Computed values

Compound & System & Method & Shortest bond from adsorbate Zn to surface Ru [Å] & Zn-C bond length within the adsorbate [Å] & C-C bond length within the adsorbate [Å] \\
\hline
Zn(C$_{2}$H$_{5}$)$_{2}$ on ruthenium(0001) with a Me-amd precoverage of 3.1 per nm² & 1.59 nm² cell, Me-amd: N,N'-dimethylacetamidinate & rev-vdW-DF2 & 2.73 & 2.06 & 1.53 \\